Calculated properties

| compound | space group | case | method | remark | isotropic ³¹P hyperfine coupling a [MHz] | axial ³¹P hyperfine coupling b (A∥ = a + 2b) [MHz] |
|---|---|---|---|---|---|---|
| zinc-blende gallium monophosphide | F$\bar{4}$3m, cubic | (Cd$_\text{Ga}$ + O$_\text{P}$) complex, charge -1, spin 1/2, about C3v symmetry, nucleus: P with 4 Ga at 2.36 to 2.40 Å, 2.4 Å from the atom with the most spin, mean of 6 alike | PBEsol on HSE06 geometries | this charge is never the stable one; probably depends on the cell's size; the isotropic part lacks core polarization; in a test radical the isotropic part was over 25% off the all-electron value | 49.5 | 4.12 |